Relaxed structures from a DFT study of these cases:
- MoO2Cl2 adsorbed on a full inhibitor layer of butanethiol (bound by BuSH + OH* → C4H9S* + H2O; 5.7 per nm²) on wurtzite CoO(0001) with 5.7 bridging OH per nm² (a model of cobalt's native oxide)
- the reaction [C4H9S]* + MoO2Cl2 → Cl* + [C4H9S]MoO2Cl* at a full inhibitor layer of butanethiol (bound by BuSH + OH* → C4H9S* + H2O; 5.7 per nm²) on wurtzite CoO(0001) with 5.7 bridging OH per nm² (a model of cobalt's native oxide)
- the reaction MoO2Cl2 → MoO2Cl* + Cl* at a full inhibitor layer of butanethiol (bound by BuSH + OH* → C4H9S* + H2O; 5.7 per nm²) on wurtzite CoO(0001) with 5.7 bridging OH per nm² (a model of cobalt's native oxide)
- MoO2Cl2 adsorbed on a full inhibitor layer of butanethiol (bound by BuSH + OH* → C4H9S* + H2O; 5.7 per nm²), less one molecule per cell, on wurtzite CoO(0001) with 5.7 bridging OH per nm² (a model of cobalt's native oxide)
- the reaction O-H* + MoO2Cl2 → O-MoO2Cl* + HCl at a full inhibitor layer of butanethiol (bound by BuSH + OH* → C4H9S* + H2O; 5.7 per nm²), less one molecule per cell, on wurtzite CoO(0001) with 5.7 bridging OH per nm² (a model of cobalt's native oxide)
- the reaction MoO2Cl2 → MoO2Cl* + Cl* at a full inhibitor layer of butanethiol (bound by BuSH + OH* → C4H9S* + H2O; 5.7 per nm²), less one molecule per cell, on wurtzite CoO(0001) with 5.7 bridging OH per nm² (a model of cobalt's native oxide)
- the reaction [C4H9S]* + MoO2Cl2 → Cl* + [C4H9S]MoO2Cl at a full inhibitor layer of butanethiol (bound by BuSH + OH* → C4H9S* + H2O; 5.7 per nm²), less one molecule per cell, on wurtzite CoO(0001) with 5.7 bridging OH per nm² (a model of cobalt's native oxide)

They can include metastable forms and reference structures, such as a clean host or a free molecule. Learned potentials proposed many of the starting structures, and made any amorphous part.

A slab (C28Co48H72O49S7), relaxed in r2SCAN+rVV10 with the first 40 atoms held:
204
Lattice="12.7368 0 0 -6.3684 11.0304 0 0 0 27.5" pbc="T T F"
H 1.754 0.906 6
H 8.122 0.905 6.001
H 0.161 3.662 6
H 6.529 3.664 6.001
H -1.429 6.42 6.001
H 4.937 6.42 6
H -3.023 9.176 6.001
H 3.343 9.177 6.001
O 1.616 0.841 6.953
O 7.983 0.842 6.953
O 4.662 0.851 7.036
O 11.029 0.853 7.035
O 0.023 3.599 6.952
O 3.07 3.609 7.035
O 6.391 3.6 6.953
O 9.437 3.61 7.036
O -1.568 6.356 6.953
O 1.477 6.366 7.035
O 4.799 6.357 6.953
O 7.845 6.368 7.035
O -3.161 9.113 6.953
O -0.115 9.124 7.035
O 3.206 9.114 6.953
O 6.253 9.125 7.036
Co -0.131 1.685 7.573
Co 6.237 1.686 7.574
Co -1.722 4.443 7.574
Co 4.645 4.444 7.574
Co -3.314 7.199 7.574
Co 3.053 7.201 7.574
Co -4.906 9.958 7.574
Co 1.461 9.959 7.574
Co 3.227 1.888 7.74
Co 9.595 1.89 7.74
Co 1.635 4.645 7.739
Co 8.002 4.647 7.74
Co 0.044 7.403 7.741
Co 6.411 7.405 7.739
Co -1.549 10.16 7.74
Co 4.818 10.162 7.739
O -0.097 1.841 9.532
O 6.273 1.857 9.53
O -1.637 4.552 9.542
O 4.747 4.588 9.542
O -3.228 7.336 9.532
O 3.152 7.345 9.538
O -4.763 10.15 9.511
O 1.6 10.12 9.532
O 3.156 1.806 9.693
O 9.51 1.804 9.692
O 1.626 4.579 9.668
O 8.014 4.604 9.677
O -0.132 7.346 9.664
O 6.282 7.338 9.67
O -1.633 10.105 9.684
O 4.714 10.091 9.687
Co 1.49 0.94 10.207
Co 7.85 0.929 10.201
Co -0.029 3.679 10.188
Co 6.361 3.7 10.177
Co 1.525 6.46 10.184
Co -3.242 9.152 10.24
Co 0.006 9.214 10.247
Co 6.382 9.217 10.196
Co 3.204 3.649 10.339
Co -1.708 6.363 10.283
Co 4.693 6.397 10.287
Co 7.918 6.465 10.289
Co 3.121 9.148 10.298
Co 4.754 0.908 10.367
Co 11.11 0.902 10.355
Co 9.557 3.639 10.383
O 1.382 1.02 12.149
O 7.71 0.971 12.139
O 0.204 3.742 12.103
O 6.592 3.784 12.089
O 1.377 6.547 12.111
O 6.499 9.32 12.112
O -1.694 6.197 12.223
O 7.804 6.579 12.219
O -3.23 9.063 12.179
O 0.059 9.278 12.185
O 11.062 0.836 12.328
O 4.708 0.853 12.342
O 9.574 3.54 12.349
O 3.244 3.603 12.304
O 4.731 6.335 12.251
O 3.161 9.051 12.268
Co -0.234 7.41 12.716
Co 1.719 4.741 12.809
Co 6.213 7.496 12.848
Co -4.653 10.22 12.781
Co 1.635 10.176 12.821
Co 9.372 1.67 12.938
Co 3.021 1.755 12.943
Co -0.149 1.952 12.885
Co 6.216 1.996 12.864
Co -1.473 4.385 12.929
Co 4.914 4.487 12.88
Co 8.108 4.765 12.886
Co 3.062 7.188 12.899
Co -1.644 9.991 12.916
Co 4.793 9.981 12.894
Co -3.23 7.258 13.058
O -1.491 8.276 14.049
S 8.961 0.09 14.724
S 2.864 0.172 14.675
S -0.61 3.229 14.75
S 5.78 3.386 14.684
S 2.595 5.748 14.73
S 5.603 8.791 14.669
S 9.14 5.648 14.814
H 0.23 6.218 14.993
H -1.558 8.148 14.999
H 6.633 0.504 15.304
H 0.584 0.533 15.418
H 1.223 7.629 15.404
H 9.894 2.799 15.525
C 1.133 6.544 15.52
H 3.629 3.082 15.708
H 6.91 5.969 15.696
H 3.471 8.376 15.702
C 7.586 0.625 15.827
H 7.869 7.449 15.814
C 1.5 0.2 15.914
C 10.887 2.617 15.945
H 11.021 1.536 16.031
H 7.712 1.693 16.024
C 7.892 6.368 15.964
C 4.505 8.302 16.044
C 4.657 2.982 16.063
H -5.018 10.188 16.201
H 4.821 1.936 16.33
H 4.713 7.254 16.27
H 1.758 2.119 16.835
H 4.769 4.944 16.909
H 1.191 9.787 16.886
C 1.013 6.173 16.985
H 4.46 10.219 16.996
C 1.806 1.063 17.122
H 0.937 5.083 17.071
H -1.105 6.502 17.064
C 1.236 10.859 17.117
C 4.912 3.908 17.24
H -1.925 4.364 17.182
C -1.727 3.294 17.296
C 4.738 9.19 17.252
C 8.236 6.032 17.405
H 2.829 0.874 17.465
H 8.192 4.945 17.544
H 1.922 6.474 17.521
H -0.151 7.916 17.478
H 5.805 9.206 17.492
H 5.958 3.82 17.561
H -3.466 6.329 17.616
C -0.213 6.829 17.613
H -0.864 10.982 17.573
H 2.193 11.022 17.625
H -0.701 3.196 17.67
H -0.197 0.914 17.904
H 9.015 2.776 17.908
C 6.459 0.203 18.052
H 2.944 3.711 18.063
H 6.452 1.29 18.197
H 6.263 6.454 18.15
H 2.884 8.717 18.245
C 0.83 0.783 18.262
C 10.036 2.687 18.301
H 7.373 7.806 18.252
H 10.234 1.611 18.382
C 3.978 3.615 18.408
C 7.298 6.721 18.39
C 3.955 8.724 18.474
H -5.454 10.759 18.549
H 4.102 2.57 18.716
H 4.228 7.686 18.697
C -0.359 6.499 19.091
H 0.966 2.72 19.24
H -0.438 5.42 19.241
H 4.044 5.578 19.321
H 0.206 9.451 19.286
C 0.198 10.537 19.403
C 1.069 1.659 19.485
H -1.249 6.962 19.523
H 3.939 10.632 19.508
H 9.913 4.404 19.616
C 4.205 4.533 19.599
C 10.122 3.333 19.675
H 0.509 6.849 19.656
C 4.219 9.592 19.697
C 7.599 6.368 19.839
H 2.077 1.514 19.881
H 1.125 10.819 19.91
H 5.226 4.446 19.978
H 7.529 5.29 20.001
H 5.281 9.583 19.958
H -1.615 3.214 20.099
H 8.611 6.676 20.116
H -0.635 10.796 20.058
H 0.358 1.429 20.282
H 9.408 2.891 20.374
H 3.523 4.3 20.419
H 6.901 6.854 20.524
H 3.656 9.248 20.567

A slab (C28ClCo48H71MoO51S7), relaxed in r2SCAN+rVV10 with the first 40 atoms held:
207
Lattice="12.7368 0 0 -6.3684 11.0304 0 0 0 30" pbc="T T F"
H 1.754 0.906 6
H 8.122 0.905 6.001
H 0.161 3.662 6
H 6.529 3.664 6.001
H -1.429 6.42 6.001
H 4.937 6.42 6
H -3.023 9.176 6.001
H 3.343 9.177 6.001
O 1.616 0.841 6.953
O 7.983 0.842 6.953
O 4.662 0.851 7.036
O 11.029 0.853 7.035
O 0.023 3.599 6.952
O 3.07 3.609 7.035
O 6.391 3.6 6.953
O 9.437 3.61 7.036
O -1.568 6.356 6.953
O 1.477 6.366 7.035
O 4.799 6.357 6.953
O 7.845 6.368 7.035
O -3.161 9.113 6.953
O -0.115 9.124 7.035
O 3.206 9.114 6.953
O 6.253 9.125 7.036
Co -0.131 1.685 7.573
Co 6.237 1.686 7.574
Co -1.722 4.443 7.574
Co 4.645 4.444 7.575
Co -3.314 7.199 7.574
Co 3.053 7.201 7.575
Co -4.906 9.958 7.574
Co 1.461 9.959 7.574
Co 3.227 1.888 7.74
Co 9.595 1.89 7.74
Co 1.635 4.645 7.739
Co 8.002 4.647 7.74
Co 0.044 7.403 7.741
Co 6.411 7.405 7.74
Co -1.549 10.16 7.74
Co 4.818 10.162 7.739
O -0.099 1.861 9.523
O 6.282 1.853 9.526
O -1.64 4.593 9.548
O 4.741 4.591 9.538
O -3.223 7.332 9.539
O -4.752 10.145 9.512
O 1.595 10.114 9.536
O 3.133 7.344 9.55
O 3.155 1.815 9.684
O 9.518 1.808 9.687
O 1.621 4.601 9.672
O 7.996 4.582 9.669
O -0.133 7.35 9.675
O 6.243 7.339 9.657
O -1.634 10.087 9.691
O 4.699 10.093 9.681
Co 1.487 0.945 10.184
Co 7.861 0.926 10.193
Co -0.036 3.698 10.184
Co 6.338 3.693 10.19
Co 1.512 6.47 10.234
Co 7.891 6.457 10.211
Co 6.371 9.221 10.171
Co 4.753 0.908 10.334
Co 11.119 0.905 10.347
Co 3.199 3.661 10.334
Co -1.703 6.385 10.337
Co 4.671 6.389 10.31
Co -3.246 9.143 10.263
Co 3.117 9.147 10.314
Co 0.011 9.209 10.267
Co 9.562 3.646 10.357
O 1.373 1.037 12.115
O 7.765 0.974 12.129
O 0.165 3.785 12.097
O 6.537 3.757 12.099
O 7.719 6.533 12.131
O 6.497 9.308 12.076
O 1.332 6.579 12.173
O -3.223 9.016 12.222
O 0.086 9.298 12.22
O 4.709 0.844 12.302
O 11.085 0.837 12.31
O 3.22 3.616 12.29
O 9.583 3.583 12.321
O -1.704 6.305 12.309
O 4.686 6.298 12.266
O 3.156 9.074 12.29
Co -4.676 10.223 12.748
Co 8.061 4.737 12.83
Co 1.691 4.755 12.808
Co -0.248 7.484 12.833
Co 6.162 7.47 12.808
Co -1.633 9.997 12.849
Co 9.42 1.717 12.928
Co 3.023 1.774 12.905
Co 6.244 1.936 12.861
Co -0.15 1.972 12.865
Co 3.038 7.217 12.918
Co 4.811 9.982 12.917
Co 1.661 10.216 12.883
Co -1.496 4.444 12.965
Co 4.886 4.44 12.992
Co -3.384 7.2 12.983
O -1.368 8.521 14.315
S 2.809 0.198 14.598
S 2.869 5.625 14.65
S 5.697 8.759 14.626
S 9.135 0.152 14.706
S 5.855 3.213 14.699
S -0.568 3.264 14.717
S 9.08 5.679 14.749
H 0.616 0.811 15.395
H 6.864 5.615 15.708
H 7.018 0.689 15.769
H 10.033 2.969 15.755
H 3.647 8.445 15.831
C 1.47 0.304 15.851
H 7.636 7.208 15.914
H 3.856 3.028 15.985
H 0.852 5.622 15.966
C 7.786 6.133 15.984
H -5.174 10.3 16.044
C 8.057 0.691 16.098
H 4.837 1.562 16.107
H 11.133 1.635 16.143
C 4.871 2.652 16.128
C 11.053 2.723 16.059
C 1.853 6.019 16.136
C 4.697 8.244 16.058
Mo -1.85 8.84 16.061
H 1.788 7.106 16.215
H 4.827 7.165 16.172
H 8.339 1.721 16.329
O -3.508 8.761 16.429
O -1.217 10.307 16.64
H 1.99 2.074 16.955
H 1.545 9.804 17.048
C 1.919 0.993 17.124
H 4.972 10.068 17.146
H -1.474 4.499 17.233
H 2.48 4.329 17.3
C 5.146 8.996 17.297
C 1.885 10.817 17.3
H 2.92 0.644 17.396
C 5.475 3.157 17.427
C -1.331 3.421 17.36
H 5.473 4.253 17.428
C 2.483 5.422 17.386
H 3.536 5.721 17.436
C 8.251 5.736 17.374
Cl -0.92 7.268 17.414
H 6.228 8.879 17.414
H 6.526 2.852 17.481
H 8.261 4.643 17.455
H -3.455 6.073 17.522
H 2.953 10.745 17.529
H -0.267 3.27 17.581
H -0.068 0.933 17.952
H 6.46 0.472 18.244
C 0.955 0.7 18.269
H 9.501 3.039 18.281
H 6.337 6.018 18.324
H 7.389 7.422 18.372
H 3.357 8.629 18.436
C 7.497 0.287 18.526
C 10.562 2.927 18.53
C 7.377 6.332 18.471
H -5.397 10.655 18.47
H 4.693 1.545 18.613
H 3.692 2.975 18.608
C 4.44 8.519 18.558
H 10.727 1.851 18.674
C 4.731 2.639 18.651
H 0.761 5.442 18.682
C 1.779 5.844 18.673
H 1.673 6.934 18.681
H 4.624 7.448 18.686
H 7.921 1.248 18.837
H 1.259 2.547 19.36
H 0.723 9.377 19.393
C 1.287 1.468 19.538
H -2.045 4.751 19.685
C 1.169 10.332 19.685
H 4.728 10.342 19.702
C -1.866 3.681 19.815
C 4.903 9.266 19.801
H 2.288 1.219 19.897
C 2.516 5.401 19.929
H 3.533 5.803 19.949
C 7.846 5.945 19.866
H 6.388 2.706 20.044
C 5.369 3.09 19.956
H 5.42 4.179 20.013
H 2.593 4.314 19.99
H 7.889 4.86 19.981
H 5.975 9.123 19.964
H 2.193 10.139 20.01
H -0.82 3.553 20.101
H 8.846 6.339 20.058
H 0.577 1.245 20.339
H 0.611 10.709 20.545
H 10.251 3.336 20.646
H 7.178 6.336 20.637
H 4.379 8.922 20.695
H 4.804 2.738 20.822
H 2.005 5.749 20.829

A slab (C28Co48H72O49S7), relaxed in r2SCAN+rVV10 with the first 40 atoms held:
204
Lattice="12.7368 0 0 -6.3684 11.0304 0 0 0 27.5" pbc="T T F"
H 1.754 0.906 6
H 8.122 0.905 6.001
H 0.161 3.662 6
H 6.529 3.664 6.001
H -1.429 6.42 6.001
H 4.937 6.42 6
H -3.023 9.176 6.001
H 3.343 9.177 6.001
O 1.616 0.841 6.953
O 7.983 0.842 6.953
O 4.662 0.851 7.036
O 11.029 0.853 7.035
O 0.023 3.599 6.952
O 3.07 3.609 7.035
O 6.391 3.6 6.953
O 9.437 3.61 7.036
O -1.568 6.356 6.953
O 1.477 6.366 7.035
O 4.799 6.357 6.953
O 7.845 6.368 7.035
O -3.161 9.113 6.953
O -0.115 9.124 7.035
O 3.206 9.114 6.953
O 6.253 9.125 7.036
Co -0.131 1.685 7.573
Co 6.237 1.686 7.574
Co -1.722 4.443 7.574
Co 4.645 4.444 7.574
Co -3.314 7.199 7.574
Co 3.053 7.201 7.574
Co -4.906 9.958 7.574
Co 1.461 9.959 7.574
Co 3.227 1.888 7.74
Co 9.595 1.89 7.74
Co 1.635 4.645 7.739
Co 8.002 4.647 7.74
Co 0.044 7.403 7.741
Co 6.411 7.405 7.739
Co -1.549 10.16 7.74
Co 4.818 10.162 7.739
O -0.114 1.845 9.533
O 6.289 1.865 9.521
O -1.654 4.563 9.549
O 4.736 4.597 9.544
O -3.219 7.344 9.528
O 3.154 7.342 9.541
O -4.757 10.149 9.509
O 1.593 10.116 9.539
O 3.151 1.818 9.685
O 9.512 1.812 9.698
O 1.609 4.577 9.67
O 8.008 4.601 9.674
O 6.262 7.347 9.662
O -0.14 7.354 9.667
O -1.624 10.098 9.684
O 4.708 10.105 9.686
Co 1.484 0.944 10.186
Co 7.854 0.928 10.205
Co -0.05 3.681 10.192
Co 6.349 3.707 10.169
Co 1.518 6.462 10.171
Co -3.236 9.154 10.248
Co 6.377 9.224 10.186
Co 4.758 0.914 10.323
Co 3.194 3.659 10.339
Co -1.713 6.371 10.302
Co 4.694 6.4 10.313
Co 7.91 6.477 10.254
Co 3.126 9.148 10.292
Co 0.004 9.213 10.281
Co 11.101 0.907 10.38
Co 9.547 3.643 10.393
O 1.381 1.023 12.125
O 7.726 0.98 12.147
O 0.156 3.763 12.111
O 6.564 3.769 12.083
O 1.368 6.557 12.099
O 6.493 9.326 12.096
O 7.8 6.589 12.158
O -3.201 9.073 12.185
O 0.081 9.299 12.229
O 4.725 0.857 12.281
O 3.225 3.615 12.307
O -1.702 6.218 12.256
O 4.746 6.327 12.28
O 3.194 9.031 12.266
O 11.043 0.835 12.359
O 9.54 3.55 12.376
Co -0.226 7.426 12.733
Co 1.687 4.751 12.797
Co -4.662 10.212 12.759
Co 1.702 10.176 12.793
Co 3.044 1.749 12.881
Co -0.151 1.942 12.868
Co 6.215 1.983 12.865
Co 4.908 4.474 12.901
Co 8.065 4.741 12.875
Co 3.065 7.174 12.879
Co 6.242 7.504 12.861
Co -1.627 10.029 12.947
Co 4.814 9.977 12.934
Co 9.351 1.691 12.993
Co -1.517 4.402 12.959
Co -3.226 7.28 13.07
O -1.508 8.259 14.057
S 2.904 0.129 14.59
S 9.009 0.098 14.739
S -0.558 3.212 14.734
S 5.716 3.306 14.717
S 2.585 5.754 14.709
S 8.477 6.008 14.728
S 5.699 8.827 14.708
H -1.523 8.235 15.017
H 0.236 6.215 15.119
H 6.704 0.687 15.296
H 1.245 7.646 15.412
H 3.463 3.033 15.501
C 1.172 6.564 15.568
H 3.528 8.43 15.648
H 0.768 0.288 15.694
C 7.527 0.201 15.829
C 4.445 2.856 15.949
C 1.794 0.475 16.015
H 11.339 1.366 16.007
H 10.193 2.692 16.004
C 4.547 8.293 16.019
H 0.868 10.194 16.027
C 11.251 2.449 16.114
H -2.463 5.176 16.12
H 1.902 1.538 16.241
H 4.532 1.786 16.152
C 9.197 5.313 16.25
H 4.708 7.225 16.184
H 8.741 4.326 16.376
H 7.971 1.993 16.916
H 4.475 4.742 16.963
C 1.191 6.238 17.048
H -4.425 9.598 16.977
C 7.835 0.925 17.126
H 4.647 10.16 17.062
C 4.594 3.682 17.215
H 1.105 5.153 17.175
C -4.221 10.648 17.216
H -3.356 7.159 17.345
C 4.756 9.093 17.293
H -0.897 6.605 17.414
H -3.146 10.725 17.422
H 8.788 0.559 17.525
H 0.119 2.659 17.523
C -0.947 2.909 17.458
H -1.01 4.001 17.529
C 8.88 6.189 17.453
H 7.804 6.401 17.464
H 2.16 6.527 17.468
H 5.607 3.563 17.62
H 0.121 8.02 17.614
H 5.783 8.949 17.65
H 5.781 1.055 17.765
H 2.563 3.346 17.82
C 0.071 6.94 17.807
H 2.746 8.851 18.016
H 0.29 0.043 18.215
C 6.745 0.739 18.176
C 3.564 3.282 18.265
C 3.768 8.7 18.386
H 0.275 10.701 18.403
C 1.359 0.041 18.452
H 11.074 1.178 18.493
H 3.713 2.229 18.534
C 11.041 2.265 18.617
H 9.983 2.542 18.563
H 3.867 7.626 18.585
H 1.619 1.074 18.705
H -2.377 5.312 18.749
C 9.288 5.535 18.769
H 8.78 4.567 18.857
H 7.131 2.582 19.252
H 3.428 5.195 19.272
C 0.145 6.683 19.305
H -5.055 9.139 19.431
C 7.035 1.512 19.456
C 3.622 4.148 19.516
H 0.124 5.61 19.516
H 3.789 10.546 19.527
C -4.753 10.167 19.648
H 1.076 7.078 19.719
C 3.968 9.479 19.68
H -0.686 7.147 19.841
H 7.972 1.179 19.912
H -3.265 7.361 19.92
H -3.69 10.149 19.903
H -0.07 2.38 20.046
C -1.13 2.642 19.978
H 4.607 4.092 19.985
C 8.968 6.394 19.983
H 4.991 9.368 20.049
H 7.895 6.588 20.052
H 6.24 1.386 20.194
H -1.219 3.716 20.157
H 2.881 3.836 20.256
H 3.29 9.139 20.465
H -5.302 10.5 20.53
H 11.083 2.127 20.787
H 9.281 5.912 20.911

A slab (C28Cl2Co48H72MoO51S7), relaxed in r2SCAN+rVV10 with the first 40 atoms held:
209
Lattice="12.7368 0 0 -6.3684 11.0304 0 0 0 30" pbc="T T F"
H 1.754 0.906 6
H 8.122 0.905 6.001
H 0.161 3.662 6
H 6.529 3.664 6.001
H -1.429 6.42 6.001
H 4.937 6.42 6
H -3.023 9.176 6.001
H 3.343 9.177 6.001
O 1.616 0.841 6.953
O 7.983 0.842 6.953
O 4.662 0.851 7.036
O 11.029 0.853 7.035
O 0.023 3.599 6.952
O 3.07 3.609 7.035
O 6.391 3.6 6.953
O 9.437 3.61 7.036
O -1.568 6.356 6.953
O 1.477 6.366 7.035
O 4.799 6.357 6.953
O 7.845 6.368 7.035
O -3.161 9.113 6.953
O -0.115 9.124 7.035
O 3.206 9.114 6.953
O 6.253 9.125 7.036
Co -0.131 1.685 7.573
Co 6.237 1.686 7.574
Co -1.722 4.443 7.574
Co 4.645 4.444 7.575
Co -3.314 7.199 7.574
Co 3.053 7.201 7.575
Co -4.906 9.958 7.574
Co 1.461 9.959 7.574
Co 3.227 1.888 7.74
Co 9.595 1.89 7.74
Co 1.635 4.645 7.739
Co 8.002 4.647 7.74
Co 0.044 7.403 7.741
Co 6.411 7.405 7.74
Co -1.549 10.16 7.74
Co 4.818 10.162 7.739
O -0.054 1.876 9.506
O -1.661 4.543 9.532
O -3.265 7.367 9.53
O 3.157 7.352 9.545
O -4.829 10.126 9.53
O 1.591 10.092 9.522
O 6.318 1.847 9.554
O 4.749 4.565 9.568
O -0.156 7.304 9.639
O 3.167 1.815 9.694
O 9.511 1.83 9.665
O 1.648 4.58 9.666
O 7.953 4.581 9.696
O 6.273 7.349 9.677
O -1.7 10.132 9.672
O 4.693 10.096 9.685
Co -0.052 9.202 10.13
Co 1.5 0.937 10.2
Co 7.902 0.897 10.207
Co -0.025 3.705 10.169
Co -1.75 6.358 10.237
Co 1.522 6.458 10.162
Co 11.126 0.936 10.287
Co 6.328 3.662 10.29
Co 4.689 6.387 10.294
Co 7.9 6.442 10.252
Co -3.294 9.186 10.267
Co 3.117 9.151 10.324
Co 6.325 9.221 10.294
Co 4.77 0.929 10.385
Co 3.196 3.643 10.389
Co 9.54 3.638 10.389
O -0.026 9.164 12.033
O 7.983 0.835 12.128
O 1.432 0.997 12.137
O 0.183 3.831 12.074
O 1.381 6.575 12.083
O 7.809 6.554 12.145
O 11.174 0.991 12.194
O -1.795 6.208 12.165
O -3.257 9.101 12.194
O 6.354 9.314 12.222
O 4.796 0.912 12.346
O 9.527 3.566 12.343
O 6.454 3.698 12.263
O 4.716 6.292 12.261
O 3.17 9.058 12.309
O 3.162 3.597 12.369
Co -0.272 7.358 12.658
Co 1.541 10.049 12.796
Co 3.083 1.703 12.942
Co 6.466 1.8 12.923
Co -0.065 2.018 12.851
Co -1.535 4.419 12.894
Co 4.804 4.463 12.948
Co 8.038 4.682 12.932
Co 1.67 4.822 12.867
Co 3.061 7.228 12.894
Co 6.211 7.407 12.884
Co -4.765 10.196 12.853
Co -3.291 7.304 13.003
Co -1.606 9.988 12.997
Co 4.719 10.129 12.971
Co 9.491 1.692 13.106
O -1.635 8.087 13.947
O 7.768 2.369 14.361
Cl 0.129 10.535 14.619
S 2.785 0.118 14.691
S 10.285 0.247 14.737
S -0.447 3.419 14.673
S 8.662 6.053 14.68
S 2.555 5.977 14.76
H -1.586 8.158 14.905
S 5.975 8.354 14.863
S 5.039 3.628 15.139
H 1.051 7.796 15.378
H -1.874 5.716 15.55
H 0.301 6.197 15.6
H 0.585 0.064 15.699
C 1.216 6.779 15.746
C 1.531 0.53 15.985
H 1.402 1.614 15.968
Mo 7.034 2.745 15.973
H 2.803 3.607 15.957
C -2.847 5.895 16.008
H 2.095 10.25 15.961
H 10.407 3.074 16.132
H 3.633 9.377 16.106
C 3.164 10.366 16.131
C -1.252 2.935 16.239
H 6.359 6.38 16.175
H 4.668 6.884 16.23
C 5.699 7.247 16.283
H -1.077 1.867 16.356
C 3.747 3.275 16.395
H 3.745 2.192 16.51
H 9.608 5.016 16.582
H -3.641 7.835 16.577
H -1.913 7.689 16.812
O 7.773 3.919 16.939
C -2.86 7.142 16.907
C 1.63 6.784 17.21
H -0.8 4.776 17.283
H 2.582 7.319 17.31
H -4.335 9.988 17.349
C 1.981 0.05 17.355
H 9.34 1.036 17.442
C -0.703 3.697 17.431
C 9.796 0.037 17.45
Cl 6.222 1.171 17.484
H 0.372 3.501 17.51
H 3.962 5.065 17.55
H 1.82 5.752 17.526
H 10.872 0.195 17.569
H 2.997 0.405 17.564
C 5.969 7.963 17.599
H 5.445 8.927 17.612
C 4.065 3.988 17.696
H 7.037 8.2 17.67
H 0.399 8.442 17.834
H 5.11 3.809 17.967
H -0.349 6.868 18.03
C 0.596 7.407 18.139
H 0.028 0.122 18.246
H 0.924 1.623 18.349
C 1.023 0.537 18.438
C -3.074 6.784 18.375
H 8.666 6.341 18.487
H 1.821 10.133 18.522
H 10.267 3.553 18.649
H 2.132 3.708 18.608
H 3.357 9.288 18.644
C 2.898 10.284 18.642
C -1.409 3.284 18.721
H -2.367 5.998 18.66
H 11.356 2.195 18.813
C 3.184 3.512 18.843
H 6.013 6.147 18.754
H 4.464 6.961 18.753
C 5.544 7.136 18.807
H 3.282 2.425 18.936
H -3.632 8.762 19.056
H -1.915 8.421 19.197
C -2.911 7.981 19.298
C 1.035 7.353 19.596
H 1.979 7.882 19.745
C 1.448 0.191 19.859
H -0.807 5.003 19.908
H 1.183 6.319 19.917
H 9.064 0.936 19.987
C -0.789 3.912 19.962
H -4.953 10.146 20.036
C 3.176 10.986 19.964
H 10.618 0.107 20.11
H 2.468 0.529 20.061
H 0.255 3.607 20.074
H 3.429 5.26 20.105
C 5.886 7.803 20.131
C 3.546 4.175 20.165
H 6.967 7.913 20.244
H 5.444 8.802 20.194
H -3.053 7.706 20.345
H 0.292 7.804 20.257
H 4.586 3.969 20.429
H 0.788 0.664 20.59
H 2.802 10.408 20.812
H -1.322 3.615 20.867
H 2.914 3.815 20.979
H 5.521 7.221 20.979
